Calculated properties

| compound | space group | system | functional | remark | result |
|---|---|---|---|---|---|
| Ag5HgSbO6 | P-31c, no. 163 | v(Ag)^{×} (3-fold site), 26-atom cell | r²SCANh | doubtful | net spin moment of the cell 0.014 μB; largest spin moment on one atom 0.003 μB |
| Pb3SiGe2C6 | P31m, no. 157 | v(Pb)^{×}, 36-atom cell | r²SCAN+rVV10 | doubtful | net spin moment of the cell 2 μB |
| CaZn3O4 | R3m, no. 160 | F(O) (site 2 of 4), 25% F | r²SCAN | doubtful | net spin moment of the cell 0.188 μB; largest spin moment on one atom 0.032 μB |
| ordered Ge2.5Si0.5N4 | I-4, no. 82 | v(Ge)^{×} (site 1 of 2), 28-atom cell | PBE | - | net spin moment of the cell 4.001 μB |
| AlB5N6 | Cm, no. 8 | v(N)^{×} (site 1 of 6), 36-atom cell | r²SCAN | - | net spin moment of the cell 1 μB; largest spin moment on one atom 0.066 μB |
| ordered Ge0.375Si0.625 | Amm2, no. 38 | v(Si)^{×} (next to 4 Si), under +4.5% of biaxial strain in the (001) plane, 32-atom cell | MS2 | doubtful: the moment doesn't fit the electron count, so bands are partly filled on this k-mesh | net spin moment of the cell 0.667 μB; largest spin moment on one atom 0.117 μB |
| Mg2Sn3O8 | P63mc, no. 186 | Li(Mg) (6-fold site), 1 in 4 | r²SCAN | - | net spin moment of the cell 0.997 μB; largest spin moment on one atom 0.104 μB |
| Ga2AlP3 | P3m1, no. 156 | Cu(i)^{×}, 24-atom cell | PBEsol | doubtful | net spin moment of the cell 0.181 μB; largest spin moment on one atom 0.013 μB |
| HfSF2 | P4/mmm | neutral F vacancy, 32-atom cell | r²SCAN+D3(BJ)-ATM | - | net spin moment of the cell 1 μB; largest spin moment on one atom 0.072 μB |
| hexagonal lanthanum oxide | - | La(i)^{×}, 30-atom cell | PBE | doubtful: the moment doesn't fit the electron count, so bands are partly filled on this k-mesh | net spin moment of the cell 0.625 μB; largest spin moment on one atom 0.189 μB |
| SiGeN2O | P21, no. 4 | As(O), 16.7% As | r²SCAN | - | net spin moment of the cell 1 μB; largest spin moment on one atom 0.396 μB |
| AgBiMo2O8 | I-4, no. 82 | Cu(i)^{×}, 24-atom cell | PBEsol | doubtful | net spin moment of the cell 0.992 μB |
| NaAgCl2 | P2/m, no. 10 | v(Cl)^{×} (site 3 of 4), 24-atom cell | PBE | doubtful: the moment doesn't fit the electron count, so bands are partly filled on this k-mesh | net spin moment of the cell 0.555 μB; largest spin moment on one atom 0.043 μB |
| Na4LiF5 | R-3m | Hg substituting for Na (site 1 of 2), 1 in 12 | PBE | doubtful: the moment doesn't fit the electron count, so bands are partly filled on this k-mesh | net spin moment of the cell 0.875 μB; largest spin moment on one atom 0.357 μB |
| silicon nitride (Si3N4) | I41/amd, no. 141 | Al(Si) (6-fold site), 1 in 12 | HSEsol | doubtful | net spin moment of the cell 0.996 μB |
| germanium nitride (Ge3N4) | P31c, no. 159 | v(N)^{×} (site 3 of 4), 28-atom cell | BLYP | doubtful | net spin moment of the cell 0.333 μB; largest spin moment on one atom 0.030 μB |